{"compound": "HfTiO4", "space_group": "P212121", "method": "HSEsol", "computed E_g (direct) [eV]": 4.227}
{"compound": "SrHOCl", "space_group": "C2/m", "method": "SevenNet-l3i5 (machine-learned potential)", "heat of formation [eV/atom]": -2.14}
{"compound": "RbIBr6", "space_group": "R-3m", "method": "PBEsol", "B_0 [GPa]": 11}
{"compound": "NbCr2Se5S", "space_group": "Cm", "method": "HSE06", "magnetization M [μB/atom]": 0.61}